Relaxed structures from a DFT study of atomic C adsorbed on Si-terminated tetragonal WSi2(112) precovered with 9.6 CO per nm²

They can include metastable forms and reference structures, such as a clean host or a free molecule. Learned potentials proposed many of the starting structures, and made any amorphous part.

A slab (C12O12Si60W24), relaxed in rev-vdW-DF2 with the first 48 atoms held:
108
Lattice="12.8777 0 0 -3.2607 9.6582 0 0 0 25" pbc="T T F"
Si 3.079 3.092 6
Si 9.518 3.092 6
Si -0.154 6.311 6
Si 6.285 6.311 6
Si 3.051 9.531 6
Si 9.49 9.531 6
Si 5.51 2.3 6.67
Si 11.949 2.3 6.67
Si 2.276 5.519 6.67
Si 8.715 5.519 6.67
Si -0.957 8.739 6.67
Si 5.482 8.739 6.67
W 1.479 1.485 7.322
W 7.918 1.485 7.322
W 4.685 4.705 7.322
W 11.124 4.705 7.322
W 1.451 7.924 7.322
W 7.89 7.924 7.322
Si 3.887 0.671 7.973
Si 10.326 0.671 7.973
Si 0.654 3.89 7.973
Si 7.093 3.89 7.973
Si 3.86 7.109 7.973
Si 10.299 7.109 7.973
Si 3.085 3.098 8.643
Si 9.524 3.098 8.643
Si -0.148 6.317 8.643
Si 6.29 6.317 8.643
Si 3.057 9.537 8.643
Si 9.496 9.537 8.643
W 5.493 2.283 9.294
W 11.932 2.283 9.294
W 2.26 5.503 9.294
W 8.699 5.503 9.294
W -0.973 8.722 9.294
W 5.465 8.722 9.294
Si 1.462 1.468 9.946
Si 7.901 1.468 9.946
Si 4.668 4.688 9.946
Si 11.107 4.688 9.946
Si 1.435 7.907 9.946
Si 7.874 7.907 9.946
Si 3.893 0.676 10.616
Si 10.332 0.676 10.616
Si 0.66 3.896 10.616
Si 7.099 3.896 10.616
Si 3.866 7.115 10.616
Si 10.304 7.115 10.616
W 3.075 3.074 11.347
W 9.514 3.111 11.316
W -0.167 6.319 11.341
W 6.284 6.277 11.32
W 3.03 9.53 11.288
W 9.472 9.529 11.303
Si -1.04 8.782 11.837
Si 5.509 2.263 11.903
Si 11.952 2.319 11.872
Si 2.219 5.479 11.992
Si 8.705 5.509 11.953
Si 5.481 8.715 11.982
Si 1.583 7.884 12.537
Si 4.725 4.737 12.635
Si 1.49 1.425 12.69
Si 7.942 1.431 12.665
Si 7.839 7.929 12.741
Si 11.234 4.779 12.773
W 10.355 0.727 13.188
W 3.878 7.145 13.226
W 3.853 0.632 13.261
W 10.214 7.152 13.307
W 0.716 3.788 13.41
W 7.141 3.842 13.406
Si 9.708 3.092 13.799
Si 3.071 9.571 13.845
Si 3.26 3.128 13.853
Si -0.287 7.631 13.85
Si 9.49 9.487 13.876
Si 6.224 6.478 13.952
Si 12.102 2.008 14.469
Si 5.526 2.121 14.542
Si 8.584 5.656 14.703
Si 2.84 5.48 14.76
C 9.856 0.006 15.004
Si 0.55 5.743 15.034
C 7.795 2.976 15.089
C 3.969 7.787 15.133
C 3.265 0.313 15.165
C 1.245 3.131 15.232
C 10.01 4.447 15.261
C -2.453 7.301 15.304
Si 5.912 4.726 15.694
O 8.119 2.483 16.114
O 6.42 9.287 16.085
O 10.764 4.325 16.196
O 2.943 0.155 16.271
C 11.907 1.725 16.324
O 1.548 2.782 16.316
C 5.442 2.845 16.344
C 4.02 5.141 16.296
O 3.985 8.014 16.284
C 7.449 5.821 16.368
O -2.307 7.386 16.457
C 0.363 5.533 16.852
O 11.741 1.544 17.44
O 5.109 2.458 17.42
O 7.649 6.371 17.406
O 3.732 5.109 17.457
O 0.238 5.542 17.992

A slab (C12O12Si60W24), relaxed in rev-vdW-DF2 with the first 48 atoms held:
108
Lattice="12.8777 0 0 -3.2607 9.6582 0 0 0 25" pbc="T T F"
Si 3.079 3.092 6
Si 9.518 3.092 6
Si -0.154 6.311 6
Si 6.285 6.311 6
Si 3.051 9.531 6
Si 9.49 9.531 6
Si 5.51 2.3 6.67
Si 11.949 2.3 6.67
Si 2.276 5.519 6.67
Si 8.715 5.519 6.67
Si -0.957 8.739 6.67
Si 5.482 8.739 6.67
W 1.479 1.485 7.322
W 7.918 1.485 7.322
W 4.685 4.705 7.322
W 11.124 4.705 7.322
W 1.451 7.924 7.322
W 7.89 7.924 7.322
Si 3.887 0.671 7.973
Si 10.326 0.671 7.973
Si 0.654 3.89 7.973
Si 7.093 3.89 7.973
Si 3.86 7.109 7.973
Si 10.299 7.109 7.973
Si 3.085 3.098 8.643
Si 9.524 3.098 8.643
Si -0.148 6.317 8.643
Si 6.29 6.317 8.643
Si 3.057 9.537 8.643
Si 9.496 9.537 8.643
W 5.493 2.283 9.294
W 11.932 2.283 9.294
W 2.26 5.503 9.294
W 8.699 5.503 9.294
W -0.973 8.722 9.294
W 5.465 8.722 9.294
Si 1.462 1.468 9.946
Si 7.901 1.468 9.946
Si 4.668 4.688 9.946
Si 11.107 4.688 9.946
Si 1.435 7.907 9.946
Si 7.874 7.907 9.946
Si 3.893 0.676 10.616
Si 10.332 0.676 10.616
Si 0.66 3.896 10.616
Si 7.099 3.896 10.616
Si 3.866 7.115 10.616
Si 10.304 7.115 10.616
W 9.496 9.544 11.249
W 3.069 3.092 11.335
W 9.498 3.059 11.331
W 6.303 6.305 11.307
W 3.028 9.522 11.305
W -0.169 6.298 11.359
Si 8.784 5.435 11.825
Si 5.49 2.272 11.917
Si 2.251 5.515 11.928
Si -1.008 8.705 11.931
Si 5.429 8.748 11.917
Si 11.93 2.282 11.951
Si 7.902 8.097 12.422
Si 4.687 4.779 12.589
Si 1.402 1.472 12.708
Si 7.905 1.451 12.731
Si 1.436 7.952 12.719
Si 11.104 4.729 12.751
W 3.844 0.692 13.349
W 10.358 0.702 13.317
W 10.2 7.108 13.274
W 3.914 7.181 13.324
W 0.635 3.914 13.377
W 7.058 3.894 13.374
Si 7.674 6.261 13.822
Si 6.279 0.036 13.901
Si 3.037 3.176 13.866
Si 9.533 3.173 13.881
Si -0.115 6.373 13.986
Si 6.124 8.022 14.417
Si -1.259 8.924 14.445
Si 9.25 9.305 14.408
Si 5.326 2.52 14.57
Si 2.336 5.598 14.561
Si 12.093 2.114 14.653
Si 5.238 5.564 14.944
C 9.535 0.76 15.152
C 9.979 6.545 15.19
C 3.457 7.824 15.192
C 3.401 0.929 15.307
C 7.604 3.828 15.314
C 0.559 3.961 15.407
C 10.78 3.208 15.598
C -0.345 7.746 15.684
C 6.102 1.406 15.903
C 3.596 4.904 15.961
C 12.606 0.686 16.07
C 6.135 7.059 16.127
O 9.11 0.833 16.237
O 9.867 6.292 16.319
O 3.26 7.991 16.339
O 3.165 1.106 16.442
O 7.801 3.858 16.461
O 0.567 4.031 16.569
O 10.546 3.591 16.685
O -0.002 7.546 16.79
O 6.236 1.05 16.999
O 3.486 4.419 17.043
O 0.031 0.736 17.213
O 6.527 7.085 17.244

A slab (C12O12Si60W24), relaxed in rev-vdW-DF2 with the first 48 atoms held:
108
Lattice="12.8777 0 0 -3.2607 9.6582 0 0 0 25" pbc="T T F"
Si 3.079 3.092 6
Si 9.518 3.092 6
Si -0.154 6.311 6
Si 6.285 6.311 6
Si 3.051 9.531 6
Si 9.49 9.531 6
Si 5.51 2.3 6.67
Si 11.949 2.3 6.67
Si 2.276 5.519 6.67
Si 8.715 5.519 6.67
Si -0.957 8.739 6.67
Si 5.482 8.739 6.67
W 1.479 1.485 7.322
W 7.918 1.485 7.322
W 4.685 4.705 7.322
W 11.124 4.705 7.322
W 1.451 7.924 7.322
W 7.89 7.924 7.322
Si 3.887 0.671 7.973
Si 10.326 0.671 7.973
Si 0.654 3.89 7.973
Si 7.093 3.89 7.973
Si 3.86 7.109 7.973
Si 10.299 7.109 7.973
Si 3.085 3.098 8.643
Si 9.524 3.098 8.643
Si -0.148 6.317 8.643
Si 6.29 6.317 8.643
Si 3.057 9.537 8.643
Si 9.496 9.537 8.643
W 5.493 2.283 9.294
W 11.932 2.283 9.294
W 2.26 5.503 9.294
W 8.699 5.503 9.294
W -0.973 8.722 9.294
W 5.465 8.722 9.294
Si 1.462 1.468 9.946
Si 7.901 1.468 9.946
Si 4.668 4.688 9.946
Si 11.107 4.688 9.946
Si 1.435 7.907 9.946
Si 7.874 7.907 9.946
Si 3.893 0.676 10.616
Si 10.332 0.676 10.616
Si 0.66 3.896 10.616
Si 7.099 3.896 10.616
Si 3.866 7.115 10.616
Si 10.304 7.115 10.616
W 3.008 9.519 11.246
W 3.071 3.071 11.324
W 9.554 3.075 11.338
W 6.287 6.313 11.304
W 9.485 9.549 11.261
W -0.159 6.309 11.365
Si 5.376 8.814 11.846
Si 11.943 2.272 11.921
Si -1.061 8.785 11.854
Si 5.535 2.269 11.953
Si 8.714 5.439 11.96
Si 2.249 5.481 11.96
Si 8.025 7.918 12.416
Si 1.591 7.898 12.542
Si 1.509 1.429 12.646
Si 4.822 4.791 12.796
Si 11.203 4.762 12.769
Si 7.785 1.291 12.943
W 3.866 7.15 13.241
W 10.332 0.572 13.262
W 3.897 0.676 13.307
W 7.225 3.806 13.347
W 10.212 7.13 13.307
W 0.722 3.799 13.396
Si 9.713 3.004 13.841
Si 3.262 3.148 13.796
Si 6.227 7.545 13.821
Si -0.3 7.713 13.88
Si 2.986 9.509 14.134
Si 9.341 9.32 14.248
Si 12.149 1.967 14.426
Si 7.978 6.007 14.471
Si 2.717 5.449 14.661
Si 5.493 2.297 14.784
Si 0.466 5.765 15.004
C 9.598 0.38 15.121
C 7.975 3.26 15.138
C 3.159 0.378 15.157
C 1.133 3.095 15.237
C 10.352 6.573 15.225
C 3.989 7.528 15.21
Si 5.672 4.622 15.296
C 11.022 3.011 15.581
C 6.055 0.694 15.919
C 3.866 4.863 16.141
C 8.998 9.184 16.137
O 2.767 0.212 16.241
O 9.216 0.306 16.218
O 1.386 2.744 16.33
O 8.125 3.033 16.29
C 7.134 5.737 16.272
O 10.48 6.352 16.366
O 4.102 7.672 16.368
O 10.851 3.441 16.664
C 0.443 5.534 16.825
O 6.045 0.48 17.083
O 3.641 4.658 17.295
O 8.969 9.092 17.278
O 7.227 6.136 17.383
O 0.404 5.551 17.973

A slab (C12O12Si60W24), relaxed in rev-vdW-DF2 with the first 48 atoms held:
108
Lattice="12.8777 0 0 -3.2607 9.6582 0 0 0 25" pbc="T T F"
Si 3.079 3.092 6
Si 9.518 3.092 6
Si -0.154 6.311 6
Si 6.285 6.311 6
Si 3.051 9.531 6
Si 9.49 9.531 6
Si 5.51 2.3 6.67
Si 11.949 2.3 6.67
Si 2.276 5.519 6.67
Si 8.715 5.519 6.67
Si -0.957 8.739 6.67
Si 5.482 8.739 6.67
W 1.479 1.485 7.322
W 7.918 1.485 7.322
W 4.685 4.705 7.322
W 11.124 4.705 7.322
W 1.451 7.924 7.322
W 7.89 7.924 7.322
Si 3.887 0.671 7.973
Si 10.326 0.671 7.973
Si 0.654 3.89 7.973
Si 7.093 3.89 7.973
Si 3.86 7.109 7.973
Si 10.299 7.109 7.973
Si 3.085 3.098 8.643
Si 9.524 3.098 8.643
Si -0.148 6.317 8.643
Si 6.29 6.317 8.643
Si 3.057 9.537 8.643
Si 9.496 9.537 8.643
W 5.493 2.283 9.294
W 11.932 2.283 9.294
W 2.26 5.503 9.294
W 8.699 5.503 9.294
W -0.973 8.722 9.294
W 5.465 8.722 9.294
Si 1.462 1.468 9.946
Si 7.901 1.468 9.946
Si 4.668 4.688 9.946
Si 11.107 4.688 9.946
Si 1.435 7.907 9.946
Si 7.874 7.907 9.946
Si 3.893 0.676 10.616
Si 10.332 0.676 10.616
Si 0.66 3.896 10.616
Si 7.099 3.896 10.616
Si 3.866 7.115 10.616
Si 10.304 7.115 10.616
W -0.148 6.301 11.234
W 3.069 3.074 11.34
W 9.522 3.103 11.318
W 6.271 6.3 11.313
W 9.469 9.502 11.326
W 3.06 9.561 11.29
Si 8.637 5.597 11.84
Si 11.948 2.23 11.936
Si 5.475 2.295 11.932
Si 2.245 5.522 11.933
Si -0.944 8.693 11.924
Si 5.481 8.715 11.928
Si -1.551 4.7 12.444
Si 7.954 1.502 12.592
Si 1.49 1.467 12.725
Si 4.646 4.722 12.726
Si 7.877 7.883 12.759
Si 1.32 7.759 12.921
W 3.88 7.184 13.235
W 0.692 3.855 13.304
W 7.101 3.904 13.332
W 10.363 7.082 13.27
W 3.905 0.628 13.364
W 10.341 0.681 13.398
Si 9.489 4.483 13.82
Si 3.044 9.502 13.793
Si 6.237 6.35 13.925
Si 9.58 9.534 13.86
Si 3.197 3.046 13.966
Si -0.143 6.14 14.162
Si 11.272 2.897 14.434
Si 2.536 5.307 14.474
Si 5.793 2.13 14.597
Si -0.829 8.516 14.644
Si 5.31 8.929 14.682
Si 8.736 2.188 14.922
C 9.67 6.903 15.156
C 10.914 0.303 15.291
C 0.733 3.376 15.275
C 7.035 4.455 15.277
C 3.256 6.96 15.282
C 4.09 0.344 15.363
C -2.051 9.65 15.618
C 6.171 7.508 15.699
C 4.534 3.022 15.767
C -0.173 7.048 15.898
C 8.008 0.654 16.029
C 10.254 3.011 16.122
O 9.313 6.833 16.258
O 11.118 0.138 16.431
O 0.802 3.206 16.423
O 7.081 4.629 16.427
O 3.195 7.437 16.372
O 4.213 0.225 16.521
O 0.978 0.425 16.684
O 6.297 7.178 16.82
O 4.263 3.363 16.855
O 0.103 6.945 17.044
O 7.676 0.581 17.168
O 10.282 3.472 17.212

A slab (C13O12Si60W24), relaxed in rev-vdW-DF2 with the first 48 atoms held:
109
Lattice="12.8777 0 0 -3.2607 9.6582 0 0 0 25" pbc="T T F"
Si 3.079 3.092 6
Si 9.518 3.092 6
Si -0.154 6.311 6
Si 6.285 6.311 6
Si 3.051 9.531 6
Si 9.49 9.531 6
Si 5.51 2.3 6.67
Si 11.949 2.3 6.67
Si 2.276 5.519 6.67
Si 8.715 5.519 6.67
Si -0.957 8.739 6.67
Si 5.482 8.739 6.67
W 1.479 1.485 7.322
W 7.918 1.485 7.322
W 4.685 4.705 7.322
W 11.124 4.705 7.322
W 1.451 7.924 7.322
W 7.89 7.924 7.322
Si 3.887 0.671 7.973
Si 10.326 0.671 7.973
Si 0.654 3.89 7.973
Si 7.093 3.89 7.973
Si 3.86 7.109 7.973
Si 10.299 7.109 7.973
Si 3.085 3.098 8.643
Si 9.524 3.098 8.643
Si -0.148 6.317 8.643
Si 6.29 6.317 8.643
Si 3.057 9.537 8.643
Si 9.496 9.537 8.643
W 5.493 2.283 9.294
W 11.932 2.283 9.294
W 2.26 5.503 9.294
W 8.699 5.503 9.294
W -0.973 8.722 9.294
W 5.465 8.722 9.294
Si 1.462 1.468 9.946
Si 7.901 1.468 9.946
Si 4.668 4.688 9.946
Si 11.107 4.688 9.946
Si 1.435 7.907 9.946
Si 7.874 7.907 9.946
Si 3.893 0.676 10.616
Si 10.332 0.676 10.616
Si 0.66 3.896 10.616
Si 7.099 3.896 10.616
Si 3.866 7.115 10.616
Si 10.304 7.115 10.616
W 3.08 3.073 11.315
W 9.492 3.106 11.333
W -0.164 6.308 11.335
W 6.275 6.275 11.338
W 3.017 9.526 11.329
W 9.493 9.513 11.257
Si 5.516 2.271 11.918
Si 8.709 5.512 11.934
Si -0.986 8.704 11.88
Si 11.91 2.249 12.006
Si 2.251 5.489 11.964
Si 5.47 8.734 12.002
Si 1.431 1.555 12.503
Si 4.678 4.645 12.633
Si 7.892 8.003 12.597
Si 7.934 1.449 12.696
Si 11.097 4.715 12.689
Si 1.38 7.988 12.652
W 10.343 0.717 13.243
W 3.874 0.734 13.332
W 0.646 3.881 13.278
W 3.899 7.155 13.325
W 7.154 3.887 13.372
W 10.346 7.183 13.379
Si 3.009 3.131 13.863
Si 9.592 3.102 13.894
Si -0.176 6.224 13.852
Si 6.224 6.274 13.852
Si 3.046 9.54 13.886
Si -1.752 9.502 14.206
Si -0.67 1.992 14.597
Si 5.443 2.473 14.622
Si 8.425 6.086 14.633
Si 1.98 6.438 14.805
Si 8.681 8.921 14.773
C 4.605 8.037 14.968
C 9.723 0.818 15.154
Si 3.941 5.199 15.184
C 3.689 0.291 15.285
C 0.268 0.565 15.292
C 0.873 3.818 15.275
C -1.981 6.995 15.306
C 7.558 3.791 15.354
C 10.979 3.266 15.505
C 6.347 1.057 15.579
C 8.069 7.44 16.044
O 4.991 8.365 16.023
C 4.678 3.51 16.108
O 9.48 0.997 16.281
O 3.627 0.089 16.431
O 1.004 3.811 16.436
O -1.73 6.947 16.447
O 7.703 3.695 16.511
O 10.855 3.87 16.512
C 1.861 7.234 16.519
O 6.577 0.755 16.701
C 4.199 6.063 16.949
O 4.5 3.196 17.241
O 7.691 7.492 17.166
O 1.509 7.353 17.61
O 4.367 5.95 18.077

A slab (C13O12Si60W24), relaxed in rev-vdW-DF2 with the first 48 atoms held:
109
Lattice="12.8777 0 0 -3.2607 9.6582 0 0 0 25" pbc="T T F"
Si 3.079 3.092 6
Si 9.518 3.092 6
Si -0.154 6.311 6
Si 6.285 6.311 6
Si 3.051 9.531 6
Si 9.49 9.531 6
Si 5.51 2.3 6.67
Si 11.949 2.3 6.67
Si 2.276 5.519 6.67
Si 8.715 5.519 6.67
Si -0.957 8.739 6.67
Si 5.482 8.739 6.67
W 1.479 1.485 7.322
W 7.918 1.485 7.322
W 4.685 4.705 7.322
W 11.124 4.705 7.322
W 1.451 7.924 7.322
W 7.89 7.924 7.322
Si 3.887 0.671 7.973
Si 10.326 0.671 7.973
Si 0.654 3.89 7.973
Si 7.093 3.89 7.973
Si 3.86 7.109 7.973
Si 10.299 7.109 7.973
Si 3.085 3.098 8.643
Si 9.524 3.098 8.643
Si -0.148 6.317 8.643
Si 6.29 6.317 8.643
Si 3.057 9.537 8.643
Si 9.496 9.537 8.643
W 5.493 2.283 9.294
W 11.932 2.283 9.294
W 2.26 5.503 9.294
W 8.699 5.503 9.294
W -0.973 8.722 9.294
W 5.465 8.722 9.294
Si 1.462 1.468 9.946
Si 7.901 1.468 9.946
Si 4.668 4.688 9.946
Si 11.107 4.688 9.946
Si 1.435 7.907 9.946
Si 7.874 7.907 9.946
Si 3.893 0.676 10.616
Si 10.332 0.676 10.616
Si 0.66 3.896 10.616
Si 7.099 3.896 10.616
Si 3.866 7.115 10.616
Si 10.304 7.115 10.616
W 3.075 3.102 11.279
W 9.501 3.083 11.345
W -0.173 6.268 11.327
W 6.314 6.309 11.314
W 3.027 9.545 11.343
W 9.486 9.521 11.3
Si -0.877 8.642 11.85
Si 11.881 2.29 11.946
Si 5.461 8.722 11.886
Si 5.446 2.273 12.02
Si 2.249 5.508 11.95
Si 8.683 5.504 11.953
Si 1.434 1.634 12.361
Si 4.714 4.741 12.543
Si 7.916 7.95 12.591
Si 7.866 1.48 12.694
Si 11.158 4.715 12.707
Si 1.461 7.921 12.787
W 3.876 7.124 13.167
W 3.782 0.682 13.268
W 10.285 7.128 13.316
W 10.326 0.688 13.408
W 0.675 3.895 13.359
W 7.102 3.919 13.359
Si -2.083 9.513 13.804
Si 9.525 3.153 13.864
Si -0.014 6.358 13.902
Si 3.066 9.504 13.969
Si 6.047 6.189 14.158
Si 2.692 2.712 14.263
Si -0.367 1.661 14.46
Si 5.491 8.587 14.455
Si 5.16 2.648 14.61
Si 2.898 5.265 14.565
Si 8.591 5.784 14.655
Si 8.532 8.781 14.95
C 0.38 9.568 15.118
C 3.805 3.771 15.202
C -1.917 7.038 15.222
C 9.85 1.308 15.262
C 7.225 3.627 15.339
C 0.333 4.012 15.336
C 6.04 1.152 15.546
C 9.766 4.465 15.494
C 5.465 5.81 15.995
C 2.119 6.183 16.094
C 8.119 7.145 16.051
C 12.533 0.642 16.162
O 0.292 9.164 16.204
C 5.269 8.594 16.303
O 9.605 1.513 16.39
O -1.714 7.055 16.373
O 7.318 3.552 16.504
O 0.224 4.083 16.493
O 10.313 4.258 16.518
O 6.178 0.829 16.688
O 5.325 5.736 17.131
O 2.011 6.791 17.058
O 7.934 7.057 17.23
O 0.058 0.69 17.275
O 5.155 8.561 17.446

A slab (C13O12Si60W24), relaxed in rev-vdW-DF2 with the first 48 atoms held:
109
Lattice="12.8777 0 0 -3.2607 9.6582 0 0 0 25" pbc="T T F"
Si 3.079 3.092 6
Si 9.518 3.092 6
Si -0.154 6.311 6
Si 6.285 6.311 6
Si 3.051 9.531 6
Si 9.49 9.531 6
Si 5.51 2.3 6.67
Si 11.949 2.3 6.67
Si 2.276 5.519 6.67
Si 8.715 5.519 6.67
Si -0.957 8.739 6.67
Si 5.482 8.739 6.67
W 1.479 1.485 7.322
W 7.918 1.485 7.322
W 4.685 4.705 7.322
W 11.124 4.705 7.322
W 1.451 7.924 7.322
W 7.89 7.924 7.322
Si 3.887 0.671 7.973
Si 10.326 0.671 7.973
Si 0.654 3.89 7.973
Si 7.093 3.89 7.973
Si 3.86 7.109 7.973
Si 10.299 7.109 7.973
Si 3.085 3.098 8.643
Si 9.524 3.098 8.643
Si -0.148 6.317 8.643
Si 6.29 6.317 8.643
Si 3.057 9.537 8.643
Si 9.496 9.537 8.643
W 5.493 2.283 9.294
W 11.932 2.283 9.294
W 2.26 5.503 9.294
W 8.699 5.503 9.294
W -0.973 8.722 9.294
W 5.465 8.722 9.294
Si 1.462 1.468 9.946
Si 7.901 1.468 9.946
Si 4.668 4.688 9.946
Si 11.107 4.688 9.946
Si 1.435 7.907 9.946
Si 7.874 7.907 9.946
Si 3.893 0.676 10.616
Si 10.332 0.676 10.616
Si 0.66 3.896 10.616
Si 7.099 3.896 10.616
Si 3.866 7.115 10.616
Si 10.304 7.115 10.616
W 3.08 3.073 11.315
W 9.492 3.107 11.333
W -0.163 6.308 11.336
W 6.275 6.275 11.338
W 3.017 9.527 11.329
W 9.493 9.513 11.257
Si 5.516 2.271 11.918
Si 8.709 5.512 11.934
Si -0.986 8.705 11.881
Si 11.91 2.249 12.006
Si 2.251 5.49 11.965
Si 5.47 8.735 12.002
Si 1.432 1.554 12.503
Si 4.678 4.646 12.633
Si 7.893 8.003 12.597
Si 7.934 1.45 12.696
Si 11.098 4.716 12.689
Si 1.38 7.989 12.652
W 10.343 0.718 13.242
W 3.873 0.735 13.333
W 0.645 3.881 13.278
W 3.9 7.157 13.324
W 7.154 3.887 13.372
W 10.348 7.182 13.38
Si 3.008 3.133 13.862
Si 9.592 3.103 13.893
Si -0.172 6.223 13.854
Si 6.225 6.275 13.851
Si 3.044 9.542 13.886
Si -1.752 9.501 14.207
Si -0.67 1.992 14.597
Si 5.442 2.475 14.623
Si 8.427 6.084 14.632
Si 1.982 6.45 14.814
Si 8.681 8.92 14.774
C 4.612 8.041 14.963
C 9.726 0.822 15.154
Si 3.941 5.205 15.185
C 3.685 0.303 15.289
C 0.268 0.565 15.292
C 0.873 3.819 15.274
C -1.98 6.995 15.306
C 7.558 3.792 15.354
C 10.979 3.268 15.503
C 6.347 1.06 15.579
C 8.068 7.437 16.042
O 5.001 8.372 16.015
C 4.675 3.513 16.108
O 9.484 1.003 16.282
O 3.62 0.109 16.436
O 1.004 3.813 16.435
O -1.729 6.949 16.448
O 7.703 3.695 16.511
O 10.855 3.873 16.509
C 1.885 7.263 16.521
O 6.58 0.757 16.7
C 4.222 6.072 16.944
O 4.497 3.201 17.241
O 7.685 7.487 17.164
O 1.554 7.405 17.615
O 4.404 5.966 18.071

A slab (C13O12Si60W24), relaxed in rev-vdW-DF2 with the first 48 atoms held:
109
Lattice="12.8777 0 0 -3.2607 9.6582 0 0 0 25" pbc="T T F"
Si 3.079 3.092 6
Si 9.518 3.092 6
Si -0.154 6.311 6
Si 6.285 6.311 6
Si 3.051 9.531 6
Si 9.49 9.531 6
Si 5.51 2.3 6.67
Si 11.949 2.3 6.67
Si 2.276 5.519 6.67
Si 8.715 5.519 6.67
Si -0.957 8.739 6.67
Si 5.482 8.739 6.67
W 1.479 1.485 7.322
W 7.918 1.485 7.322
W 4.685 4.705 7.322
W 11.124 4.705 7.322
W 1.451 7.924 7.322
W 7.89 7.924 7.322
Si 3.887 0.671 7.973
Si 10.326 0.671 7.973
Si 0.654 3.89 7.973
Si 7.093 3.89 7.973
Si 3.86 7.109 7.973
Si 10.299 7.109 7.973
Si 3.085 3.098 8.643
Si 9.524 3.098 8.643
Si -0.148 6.317 8.643
Si 6.29 6.317 8.643
Si 3.057 9.537 8.643
Si 9.496 9.537 8.643
W 5.493 2.283 9.294
W 11.932 2.283 9.294
W 2.26 5.503 9.294
W 8.699 5.503 9.294
W -0.973 8.722 9.294
W 5.465 8.722 9.294
Si 1.462 1.468 9.946
Si 7.901 1.468 9.946
Si 4.668 4.688 9.946
Si 11.107 4.688 9.946
Si 1.435 7.907 9.946
Si 7.874 7.907 9.946
Si 3.893 0.676 10.616
Si 10.332 0.676 10.616
Si 0.66 3.896 10.616
Si 7.099 3.896 10.616
Si 3.866 7.115 10.616
Si 10.304 7.115 10.616
W 9.484 9.539 11.21
W 3.094 3.1 11.318
W 9.508 3.058 11.34
W 6.283 6.317 11.303
W 3.019 9.533 11.327
W -0.142 6.294 11.355
Si 5.388 8.841 11.805
Si 5.506 2.291 11.941
Si 2.269 5.493 11.864
Si 11.942 2.231 11.966
Si 8.679 5.465 12.023
Si -1.013 8.744 11.976
Si 8.125 7.866 12.411
Si 4.743 4.705 12.591
Si 7.899 1.471 12.744
Si 11.119 4.688 12.677
Si 1.423 7.949 12.681
Si 1.354 1.361 12.905
W 10.355 7.1 13.229
W 10.314 0.607 13.254
W 3.887 0.713 13.333
W 3.845 7.109 13.307
W 0.625 3.919 13.367
W 7.126 3.884 13.371
Si 6.206 7.705 13.712
Si 3.02 3.138 13.848
Si 9.651 3.058 13.912
Si 2.98 9.524 13.92
Si -0.102 6.389 13.986
Si 2.237 5.618 14.471
Si 8.943 8.907 14.465
Si -0.639 1.919 14.552
Si 5.426 2.495 14.639
Si -1.321 8.972 14.587
C 0.589 0.574 14.806
Si 5.229 5.373 14.899
C 10.358 6.145 14.997
Si 7.398 6.2 15.033
C 9.629 0.427 15.131
C 3.912 7.785 15.207
C 3.617 0.815 15.336
C 7.792 3.675 15.274
C 0.457 3.816 15.357
C -0.201 7.712 15.612
C 6.33 1.117 15.655
C 10.885 2.793 15.67
C 4.83 3.762 16.015
C 8.329 7.807 16.017
O 10.44 5.664 16.059
O 9.301 0.323 16.24
C 2.457 5.57 16.318
O 7.968 3.54 16.428
O 4.025 7.991 16.353
O 3.502 0.918 16.494
O 0.492 3.848 16.529
O 0.233 7.546 16.704
O 6.573 0.846 16.771
O 10.578 2.875 16.801
O 4.582 3.636 17.177
O 8.517 7.966 17.174
O 2.629 5.678 17.446
